| Formula | Case | Theory | Remark | ²⁹Si a_iso [MHz] | b(²⁹Si) (A∥ = a + 2b) [MHz] |
|---|---|---|---|---|---|
| diamond cubic Si | Sn-vacancy pair (Sn_Si–V_Si), charge -1, spin 1/2, about C2h symmetry, nucleus: Si with 3 Si at 2.34 to 2.40 Å and 1 Sn at 2.84 Å, with the most spin, mean of 4 alike | r2SCAN on HSE06 geometries | sensitive to the k-mesh; the isotropic part lacks core polarization | -152 | -18.6 |